{"compound": "reaction TiCpCl* → TiCl* + (Cp)* on Si-terminated C54-TiSi2(111) precovered with 8.8 Si per nm²", "system": "1.36 nm² cell", "method": "r2SCAN+rVV10//rev-vdW-DF2", "remark": "the same calculation in rev-vdW-DF2 missed its lab check on clean surfaces' barriers; the saddle is mainly another motion than the bond's breaking", "forward activation barrier from the adsorbed reactant [eV]": 1.35, "Ea,rev (from separately adsorbed products) [eV]": 0.65}
{"compound": "the reaction MoH2Cp2* → MoH2(cyclo[CCHCHCHCH])(Cp)* + H* on Mo(321)", "method": "RPBE//rev-vdW-DF2", "remark": "it probably has a faster way to split", "forward activation barrier from the adsorbed reactant [eV]": 0.81, "apparent activation energy relative to the gas-phase reactant [eV]": -1.39}
{"compound": "Cl atom transfer from adsorbed SiCl2F2 to the Si-terminated NiSi2(111) surface, leaving SiClF2*", "method": "optB88-vdW//rev-vdW-DF2", "remark": "the same calculation in rev-vdW-DF2 missed its lab check", "forward activation barrier from the adsorbed reactant [eV]": 0.62, "apparent activation energy relative to the gas-phase reactant [eV]": 0.20}
{"compound": "decomposition step of surface-bound cyclic CH2CH2CH2CH2CH2CH to cyclic CH2CH2CH2CH2CHCH plus adsorbed H on Ru(10-11)", "method": "optB88-vdW//rev-vdW-DF2", "remark": "the same calculation in rev-vdW-DF2 missed its lab check", "forward activation barrier from the adsorbed reactant [eV]": 0.35}
{"compound": "the reaction Rh(acac)(cod)* → Rh(CH3C(O)CHC(CH2)O)(cod)* + H* on Rh(111) precovered with 0.6 acac per nm²", "system": "1.57 nm² cell, acac: acetylacetonate, cod: 1,5-cyclooctadiene", "method": "optB88-vdW//rev-vdW-DF2", "remark": "the same calculation in rev-vdW-DF2 missed its lab check on clean surfaces' barriers", "forward activation barrier from the adsorbed reactant [eV]": 0.55, "coverage-induced shift of the transition-state energy from its clean-surface value, both relative to the gas phase [eV]": -0.01}
{"compound": "NH2* → NH* + H* on Co/Si-terminated CoSi2(110)", "method": "rev-vdW-DF2", "remark": "this method missed its lab check", "forward activation barrier from the adsorbed reactant [eV]": 1.17}
{"compound": "I atom transfer from adsorbed Al(CH3)ClI to the Al-terminated Al3Ta(110) surface, leaving Al(CH3)Cl*", "method": "optB88-vdW//rev-vdW-DF2", "remark": "the same calculation in rev-vdW-DF2 missed its lab check", "forward activation barrier from the adsorbed reactant [eV]": 0.33, "apparent activation energy relative to the gas-phase reactant [eV]": -1.76}
{"compound": "H atom transfer from adsorbed CH2CH to the Si-terminated Mo3Si(110) surface, leaving C2H2*", "method": "RPBE//rev-vdW-DF2", "forward activation barrier from the adsorbed reactant [eV]": 0.82}
{"compound": "the reaction Al(CH3)Cl2* → AlCl2* + CH3* on Al-terminated θ-CuAl2(001)", "method": "r2SCAN+rVV10//rev-vdW-DF2", "remark": "the same calculation in rev-vdW-DF2 missed its lab check", "forward activation barrier from the adsorbed reactant [eV]": 0.57, "apparent activation energy relative to the gas-phase reactant [eV]": -1.07}
{"compound": "PF_ad → F_ad + P_ad on MoSi2(10-11) (hexagonal, Si termination)", "method": "r2SCAN+rVV10//rev-vdW-DF2", "remark": "the same calculation in rev-vdW-DF2 missed its lab check", "forward activation barrier from the adsorbed reactant [eV]": 0.52}
{"compound": "the reaction CH2CCH2* → CH2CCH* + H* on Cu(111)", "method": "optB88-vdW//rev-vdW-DF2", "remark": "the same calculation in rev-vdW-DF2 missed its lab check", "forward activation barrier from the adsorbed reactant [eV]": 1.19, "apparent activation energy relative to the gas-phase reactant [eV]": 0.61}
{"compound": "CCHCHCCHO(a) → CCHCHC(a) + HCO(a) on the iridium (111) surface", "method": "optB88-vdW//rev-vdW-DF2", "remark": "the same calculation in rev-vdW-DF2 missed its lab check", "forward activation barrier from the adsorbed reactant [eV]": 0.73}